Calculated properties

ordered In<sub>0.25</sub>Ga<sub>0.25</sub>Al<sub>0.5</sub>N (space group R3m), -1.2% biaxial strain in the (0001) plane by GGA-PBEsol → theoretical band gap 0.96 eV
TiRuCu<sub>4</sub> (space group F-43m) by LDA → theoretical band gap 0.00 eV
Pt2GeSi (space group Fm-3m) by r²SCAN → theoretical band gap 0.00 eV
Zn2SnGeSb4 (space group I-4) by PBEsol0 → theoretical band gap 1.20 eV
thorium nitride bromide (space group P4/nmm), -1.5% biaxial strain in the (001) plane, other dimensions held by M05 → theoretical band gap 4.72 eV
ordered YTe<sub>0.5</sub>Se<sub>0.5</sub> (space group R3m), -1.5% uniaxial strain along [11-20] by HSE → theoretical band gap 0.00 eV
Ti2HfNbRu4 (space group P4/mmm) by HSE → theoretical band gap 0.00 eV
ordered CaCuSi<sub>0.5</sub>Ge<sub>0.5</sub> (space group P-6m2), on the lattice of Ca2Zn2SiGe by MS0 → theoretical band gap 0.00 eV
TiIrBi (space group F-43m), on the lattice of TiCoBi by LDA → theoretical band gap 0.88 eV
Ag<sub>3</sub>Sb (space group Pmmn), +2.25% biaxial strain in the (010) plane, other dimensions held by LDA (VWN) → theoretical band gap 0.00 eV; vs experiment: unstrained Ag3Sb (phase not stated): band gap = 0 eV (metallic, no gap)
KLu<sub>2</sub>FeSe<sub>6</sub> (space group R-3) by HISS (remark: doubtful) → theoretical band gap 0.43 eV
InGa<sub>2</sub>BAs<sub>3</sub>P (space group Cm) by r²SCAN → theoretical band gap 0.33 eV
Ba<sub>3</sub>BN<sub>3</sub> (space group P4/mmm) by r2SCAN0 → theoretical band gap 2.19 eV
Ga4SeS5 (space group Cm) by vdW-DF3-opt1 → theoretical band gap 1.17 eV
WInO<sub>4</sub> (space group Cmmm), +3% biaxial strain in the (001) plane, other dimensions held by LDA → theoretical band gap 0.00 eV
pyrite-type GeN2 (space group Pa-3) by RS-DDH → theoretical band gap 3.82 eV